HgBe3S2Te2 (space group P3m1) | PET-OMat-S (machine-learned potential) | bulk modulus 59 GPa
Heusler LiAg2Sn | r²SCAN | bulk modulus 69 GPa